{"compound": "AlAs", "system": "pair made of germanium substituting for aluminum and an aluminum vacancy (Ge_{Al}–V_{Al}), at the lowest point of the migration energy curve", "method": "DD-r2SCAN", "remark": "not checked against measurements", "relaxation volume (charge -2, Fermi level at the valence band top) [Å³]": -10.6, "relaxation volume (charge -2, Fermi level at the conduction band bottom) [Å³]": -4.8}
{"compound": "reaction Al(C2H5)2(Cp)* → Al(C2H5)2* + (Cp)* on Al/Cu-terminated η2-CuAl(001) (axes b < c < a)", "method": "optB88-vdW//rev-vdW-DF2", "remark": "the same calculation in rev-vdW-DF2 missed its lab check", "energy of the transition state relative to the gas-phase reactant [eV]": -1.40}
{"compound": "amorphous Ga-Zn oxide (Ga:Zn = 1:2)", "system": "O atom (bonded to 1 Ga and 2 Zn; 3.82 Å from the defect) at an O vacancy (charge +2; the missing O was bonded to 1 Ga and 3 Zn; nearest metals Zn at 2.3 Å, Zn at 2.4 Å, Zn at 2.7 Å, Ga at 3.0 Å and Ga at 3.5 Å)", "method": "r2SCAN", "remark": "not checked against measurements; a learned potential made the glass; without the cell's charged background, about 0.2 eV higher per unit of positive charge; with the core hole its sign may differ", "initial-state O 1s binding-energy shift (relative to its element's mean in the defect-free film) [eV]": -0.08, "initial-state O 1s binding-energy shift (relative to the same atom without the defect) [eV]": -0.04}
{"compound": "clean tantalum (110) surface", "system": "ordered monolayer of the thiol C12H10S (R-SH → RS* + ½ H2, R = biphenyl-4-yl)", "method": "optB88-vdW on rev-vdW-DF2 geometries", "remark": "this kind of calculation missed its lab check; at one density or more, a packing with broken molecules is lower, so the layer may not last", "packing density with the lowest energy per molecule (out of 3.72, 4.35 and 5.21) [molecules/nm²]": 4.35}
{"compound": "a-InGaO (In:Ga = 3:1)", "system": "In atom (bonded to 4 O; 3.67 Å from the defect) at an O vacancy (charge 0; the missing O was bonded to 3 In and 1 Ga; nearest metals In at 1.7 Å, In at 2.0 Å, Ga at 2.4 Å, In at 2.7 Å and In at 3.6 Å)", "method": "r2SCAN", "remark": "not checked against measurements; a learned potential made the glass; with the core hole its sign may differ", "initial-state In 1s binding-energy shift (relative to its element's mean in the defect-free film) [eV]": 0.25, "initial-state In 1s binding-energy shift (relative to the same atom without the defect) [eV]": 0.00}
{"compound": "Al", "space_group": "Fm-3m", "system": "interstitial I, I takes a site of Al and pushes that atom out, under 1 bar each of HI and H2, if no compound forms", "method": "PBEsol on rescaled r2SCAN geometries", "remark": "not checked against measurements; the small cell strains the interstitial, raising its energy", "log10 of the solubility in I atoms per host atom (100 °C)": -76.0, "log10 of the solubility in I atoms per host atom (400 °C)": -43.8, "log10 of the solubility in I atoms per host atom (800 °C)": -28.8}
{"compound": "a Si vacancy near the interface of nitrided SiO2 on the polar faces of 4H-SiC", "system": "5.8 Å into the 4H-SiC from interface 1, the Si face, (0001), of 4H-SiC against nitrided SiO2, at a site bonded to 4 C", "method": "HISS", "remark": "one site in one model; the defect moves or rebonds away from this site; the same calculation in HSE06 missed its lab check", "transition level above valence band of 4H-SiC (0/-1) [eV]": 2.25}
{"compound": "α-Ga2O3 (R-3c) with Hf on 3.12% of the Ga sites (1.3×10²¹ cm⁻³)", "system": "periodic array of neutral dopants, at the undoped r2SCAN lattice, no spin-orbit coupling", "method": "TASK on r2SCAN geometries", "remark": "not checked against measurements", "Fermi level above the conduction band edge [eV]": 1.176}
{"compound": "bare β-Si3N4(0001)", "system": "C atom (bonded to 2 F and C, and to Si of the surface) of intact adsorbed hexafluorobutadiene, coverage 0.67 per nm²", "method": "PBEsol ΔSCF on r2SCAN+rVV10 geometries", "remark": "not checked against measurements; the surface is metastable, as it has a lower form; at best metastable, as a reacted form is lower", "core-level C 1s binding-energy shift (relative to C bonded to 2 F and C in gaseous C4F6) [eV]": -1.76}
{"compound": "a-InGaO (In:Ga = 2:1)", "system": "O atom (bonded to 2 In and 1 Ga; 3.39 Å from the defect) at an O vacancy with one H 4.4 Å away (charge +1; as H on metal; the missing O was bonded to 1 In and 2 Ga; the metals nearest to the vacant site are Ga at 2.1 Å, Ga at 2.5 Å, In at 2.7 Å, In at 3.1 Å and Ga at 3.2 Å)", "method": "LAK on r2SCAN geometries", "remark": "such values missed their lab check; a learned potential made the glass", "quadrupole coupling C_Q of ¹⁷O [MHz]": 5.03}
{"compound": "antipolar orthorhombic Pbca HfO2 with a terbium cation fraction of 18.8% and a compensating oxygen-vacancy concentration of 4.69% of O sites", "system": "cell and ions relaxed to zero stress, single Hf26Tb6O61 SQS cell", "method": "HSE06 on r2SCAN+rVV10 geometries", "remark": "not checked against measurements; a more distorted form of the stress-free antipolar phase is lower; 4f levels left out", "calculated band gap (counting any defect levels) [eV]": 5.6}
{"compound": "amorphous phase of In-Ga-Zn-O with 3:1:2 cation stoichiometry", "system": "O atom (bonded to 2 In and 2 Zn; to 1 In and 2 Zn without the defect; 3.14 Å from the defect) at an O vacancy holding one H (charge -1; as H on metal; the missing O was bonded to 1 In, 1 Ga and 2 Zn; nearest metals Ga at 2.0 Å, Zn at 2.1 Å, Zn at 2.1 Å, In at 2.5 Å and Ga at 3.3 Å)", "method": "r2SCAN", "remark": "not checked against measurements; a learned potential made the glass; it may ionize in a larger cell; metals trap two of the electrons, and in HSE06 such forms are almost never as stable as charge +1; without the cell's charged background, about 0.2 eV higher per unit of positive charge; with the core hole its sign may differ", "initial-state O 1s binding-energy shift (relative to its element's mean in the defect-free film) [eV]": -0.45, "initial-state O 1s binding-energy shift (relative to the same atom without the defect) [eV]": 0.32}
{"compound": "reaction H2O2 + SiF(OH)(OSiH3)2 → SiF(OH)(OOH)(OSiH3) + SiH3(OH) in aqueous solution", "system": "1 M undissociated species in pure water, implicit solvent only", "method": "DLPNO-CCSD(T)/CBS//B3LYP-D4 plus ωB97M-V/SMD solvation", "remark": "checked against only a few measurements", "Gibbs energy of reaction at 25 °C [kJ/mol]": 35.6}
{"compound": "amorphous In-Zn oxide (In:Zn = 1:1)", "system": "In atom (bonded to 5 O; 3.85 Å from the defect) at an O vacancy (charge 0; the missing O was bonded to 2 In and 2 Zn; nearest metals In at 1.4 Å, Zn at 1.7 Å, In at 2.6 Å, Zn at 2.7 Å and Zn at 3.0 Å)", "method": "HSE06 on r2SCAN geometries", "remark": "such values missed their lab check, which had only other elements; a learned potential made the glass; it may ionize in a larger cell", "quadrupole coupling C_Q of ¹¹⁵In [MHz]": 342}
{"compound": "Au diffusion along the Σ11 (113)[1-10] symmetric tilt grain boundary in fcc Rh", "method": "RPBE", "remark": "the same calculation in r2SCAN missed its lab check", "segregation energy from its most stable site in bulk Rh (negative if bound) [eV]": -0.30}
{"compound": "a-GaZnO (Ga:Zn = 1:5)", "system": "O atom (bonded to 4 Zn; 1.51 Å from the defect) at an O vacancy holding one H (charge +1; as H on metal; the missing O was bonded to 1 Ga and 3 Zn; nearest metals Zn at 1.9 Å, Ga at 2.0 Å, Zn at 2.0 Å, Zn at 2.4 Å and Zn at 3.1 Å)", "method": "r2SCAN", "remark": "such values missed their lab check; a learned potential made the glass", "quadrupole coupling C_Q of ¹⁷O [MHz]": -2.30, "field-gradient asymmetry η": 0.63}
{"compound": "α-cristobalite SiO2(101) with 4.9 Q³ silanols/nm²", "system": "adsorbed product of the step O-Si(OEt)3* + O3 → O-Si(OEt)2(OCHMe-OOOH)* (earlier: Si(OEt)4 binds at O-H and loses OEt as EtOH), at a coverage of 0.61/nm²", "method": "r2SCAN on r2SCAN+rVV10 geometries", "remark": "the product may have lower forms", "shift of the vacuum level by the adsorbate (relative to the adsorbate-free surface) [eV]": -0.67}
{"compound": "(01-12) InF3", "system": "reaction In* + 3 F* + 2 Hacnac(g) → In vacancy + InF(acnac)2(g) + 2 HF(g) (acnac = 4-iminopent-2-en-2-olate) at a top In atom (originally bonded to 6 F), in-plane supercell area: 1.17 nm2", "method": "RPBE//r2SCAN+rVV10", "remark": "r2SCAN+rVV10 missed its lab check on which materials etch", "overall reaction energy per atom removed [eV]": 2.72}
{"compound": "hydroxylated monoclinic HfO2(001), with 7.6 bridging OH per nm²", "system": "N atom (in C8H25N4Sn; bonded to 2 C and Sn, and to Hf of the surface) of reacted Sn(NMe2)4 (turned into C8H25N4Sn (with H from the slab, on Hf and O)), coverage 0.95 per nm²", "method": "HSE06 ΔSCF on r2SCAN+rVV10 geometries", "remark": "its lab check passed, but had no case like this; other products may be lower", "core-level N 1s binding energy (from the vacuum level of the adsorbate-free surface, calibrated to one measured line) [eV]": 403.39}
{"compound": "one-third dissociated H2S monolayer on zinc-blende ZnS(110) (one molecule per surface Zn, fragments SH and H)", "system": "band of the S-H stretch of hydrogen-bonded SH2 bonded to Zn (the higher in wavenumber of 2 such; one mode per cell) at the reacting site before the step S-H* + MoO2Cl2 → S-MoO2Cl* + HCl, slab model with a cell area of 1.2 nm²", "method": "PBEsol", "remark": "not checked against measurements; rough, from few k-points", "infrared intensity (per cell, summed over both in-plane directions) [km/mol]": 2000}
{"compound": "S-doped AlP (F-43m, 7.6×10²⁰ cm⁻³, 3.12% of P sites substituted)", "system": "periodic charge-neutral doping, pristine r2SCAN lattice constants, SOC not included", "method": "r2SCAN", "remark": "the same calculation in HSE06 missed its lab check", "calculated change in the band gap on doping (between the host-like band edges) [eV]": 0.015}
{"compound": "reaction AlH3(N(CH3)3)* → AlH2(N(CH3)3)* + H* on Al-terminated RuAl(100) precovered with 2.5 (EtCp) per nm²", "system": "periodic surface cell of 1.61 square nanometres", "method": "RPBE//rev-vdW-DF2", "remark": "the layer rearranges into a higher form than its reference, and a lower one may exist; the search may have missed a lower arrangement of the layer; the clean surface's cell may differ in width", "energy of the transition state less that on the clean surface, both relative to the gas [eV]": 2.07}
{"compound": "low-density amorphous InGaZnO4 (5.24 g/cm³)", "system": "O atom (neighbours Ga at 1.93 Å (which has 5 O), Ga at 1.97 Å (4 O), Zn at 2.05 Å (5 O), In at 2.19 Å (5 O)), undefected host, quenched structure no. 1, broadening width 1 eV, energies corrected to reproduce the experimental peak in ZnO", "method": "r2SCAN with a full core hole", "remark": "such values missed their lab check; a learned potential made the glass", "onset of the O K-edge absorption (where the cross-section reaches 0.25 Mb) [eV]": 532.43, "centroid of the O K-edge absorption (over 528 to 548 eV) [eV]": 538.90, "peak energy of the O K-edge absorption (1st of 2 peaks) [eV]": 534.0, "peak energy of the O K-edge absorption (2nd of 2 peaks) [eV]": 539.8}
{"compound": "clean Ge(001)-2×1", "system": "reaction Si3H8(g) → SiH(SiH3)2* + H* (dissociative adsorption; SiH(SiH3)2 goes to the Sn atom and H to the Ge atom) at neighbouring atoms of two dimers in one row (bare Ge and bare Sn), 2.56 nm² cell", "method": "RPBE//r2SCAN+rVV10", "remark": "not checked against measurements; a state with two lone dangling bonds may have a lower, spin-polarized form", "reaction energy (from the separated reactants to the product) [eV]": -0.20}